Task: estimate the r2SCAN meta-GGA result for Ba3Ni2Zn [Pnma].
Answer: worst-axis resistivity scaling figure of merit ρ_0 × λ 69.1 ×10⁻¹⁶ Ω m²

Task: estimate the r2SCAN meta-GGA result for BaIr2GeAs [I4mm].
Answer: worst-axis resistivity scaling figure of merit ρ_0 × λ 27.8 ×10⁻¹⁶ Ω m²

Task: estimate the r2SCAN meta-GGA result for Rh3Sb2Te2 [P21/c].
Answer: worst-axis resistivity scaling figure of merit ρ_0 × λ 52.4 ×10⁻¹⁶ Ω m²

Q: What does r2SCAN meta-GGA give for Pd4Cu2Al [P1]?
A: The worst-axis resistivity scaling figure of merit ρ_0 × λ is 18.7 ×10⁻¹⁶ Ω m².

Q: What does r2SCAN meta-GGA give for W2Fe3Co [P63/mmc]?
A: The worst-axis resistivity scaling figure of merit ρ_0 × λ is 19.6 ×10⁻¹⁶ Ω m² and the transport spin polarization P_t is 10 %.

Q: What does r2SCAN meta-GGA give for ZnPt2Se3 [P-3m1]?
A: The worst-axis resistivity scaling figure of merit ρ_0 × λ is 145 ×10⁻¹⁶ Ω m².

Q: What does r2SCAN+rVV10 give for SrCuBiAs [P4/nmm]?
A: The worst-axis resistivity scaling figure of merit ρ_0 × λ is 130 ×10⁻¹⁶ Ω m².

Task: estimate the r2SCAN meta-GGA result for BaSrCu2Ge2 [P-3m1].
Answer: worst-axis resistivity scaling figure of merit ρ_0 × λ 64.9 ×10⁻¹⁶ Ω m²

Task: estimate the r2SCAN meta-GGA result for LaCe2Ge [P21/m].
Answer: worst-axis resistivity scaling figure of merit ρ_0 × λ 79.9 ×10⁻¹⁶ Ω m²

Q: What does r2SCAN meta-GGA give for Mo5CoRh6 [Immm]?
A: The worst-axis resistivity scaling figure of merit ρ_0 × λ is 13.4 ×10⁻¹⁶ Ω m² and the transport spin polarization P_t is -22 %.

Task: estimate the r2SCAN meta-GGA result for Pt4Zn5Ga2 [P2/m].
Answer: worst-axis resistivity scaling figure of merit ρ_0 × λ 15.6 ×10⁻¹⁶ Ω m²

Q: What does r2SCAN+rVV10 give for U3ScSb5 [P63/mcm]?
A: The worst-axis resistivity scaling figure of merit ρ_0 × λ is 65.9 ×10⁻¹⁶ Ω m² and the transport spin polarization P_t is -54 %.

Q: What does r2SCAN meta-GGA give for CaCu6Zn6 [Immm]?
A: The worst-axis resistivity scaling figure of merit ρ_0 × λ is 14.0 ×10⁻¹⁶ Ω m².

Q: What does r2SCAN meta-GGA give for NiGaAl4 [I41/amd]?
A: The worst-axis resistivity scaling figure of merit ρ_0 × λ is 15.8 ×10⁻¹⁶ Ω m².

Q: What does r2SCAN meta-GGA give for Mg4Sb2N [I4/mmm]?
A: The worst-axis resistivity scaling figure of merit ρ_0 × λ is 29.9 ×10⁻¹⁶ Ω m².

Task: estimate the r2SCAN meta-GGA result for Al5Si [P-62m].
Answer: worst-axis resistivity scaling figure of merit ρ_0 × λ 5.84 ×10⁻¹⁶ Ω m²

Q: What does r2SCAN meta-GGA give for Y2CoSn3 [Cm]?
A: The worst-axis resistivity scaling figure of merit ρ_0 × λ is 45.4 ×10⁻¹⁶ Ω m².

Q: What does r2SCAN meta-GGA give for Cu2NiSn [P4/mmm]?
A: The worst-axis resistivity scaling figure of merit ρ_0 × λ is 8.61 ×10⁻¹⁶ Ω m².

Task: estimate the r2SCAN+rVV10 result for LaIn3Bi2 [C2/c].
Answer: worst-axis resistivity scaling figure of merit ρ_0 × λ 26.5 ×10⁻¹⁶ Ω m²

Task: estimate the r2SCAN meta-GGA result for ScPd15Zn4 [P4/mmm].
Answer: worst-axis resistivity scaling figure of merit ρ_0 × λ 14.6 ×10⁻¹⁶ Ω m²

Q: What does r2SCAN meta-GGA give for Pd4BBi [C2/c]?
A: The worst-axis resistivity scaling figure of merit ρ_0 × λ is 22.6 ×10⁻¹⁶ Ω m².

Task: estimate the r2SCAN meta-GGA result for Hf2TaVGe2 [Immm].
Answer: worst-axis resistivity scaling figure of merit ρ_0 × λ 21.6 ×10⁻¹⁶ Ω m²

Task: estimate the r2SCAN meta-GGA result for NbRhZn2 [Pmmn].
Answer: worst-axis resistivity scaling figure of merit ρ_0 × λ 34.9 ×10⁻¹⁶ Ω m²

Q: What does r2SCAN meta-GGA give for La2Pd6Sb3 [P-62m]?
A: The worst-axis resistivity scaling figure of merit ρ_0 × λ is 36.0 ×10⁻¹⁶ Ω m².

Task: estimate the r2SCAN meta-GGA result for La2Pd5Zn4 [Fmmm].
Answer: worst-axis resistivity scaling figure of merit ρ_0 × λ 31.0 ×10⁻¹⁶ Ω m²

Q: What does r2SCAN meta-GGA give for CaNiSi2 [P63/mmc]?
A: The worst-axis resistivity scaling figure of merit ρ_0 × λ is 16.4 ×10⁻¹⁶ Ω m².

Q: What does r2SCAN meta-GGA give for Ti3Ru4Al [I4/mmm]?
A: The worst-axis resistivity scaling figure of merit ρ_0 × λ is 22.7 ×10⁻¹⁶ Ω m².

Q: What does r2SCAN meta-GGA give for Tm2Au2Sn [P42/mnm]?
A: The worst-axis resistivity scaling figure of merit ρ_0 × λ is 40.9 ×10⁻¹⁶ Ω m².

Task: estimate the r2SCAN meta-GGA result for Ce3Cu4Ge4 [Immm].
Answer: worst-axis resistivity scaling figure of merit ρ_0 × λ 58.0 ×10⁻¹⁶ Ω m²

Task: estimate the r2SCAN meta-GGA result for La2Zn15In2 [R-3m].
Answer: worst-axis resistivity scaling figure of merit ρ_0 × λ 24.5 ×10⁻¹⁶ Ω m²

Task: estimate the r2SCAN meta-GGA result for LaPt2Ga [P63/mmc].
Answer: worst-axis resistivity scaling figure of merit ρ_0 × λ 18.7 ×10⁻¹⁶ Ω m²

Q: What does r2SCAN meta-GGA give for Ba2Fe5Ge4 [P-1]?
A: The worst-axis resistivity scaling figure of merit ρ_0 × λ is 145 ×10⁻¹⁶ Ω m².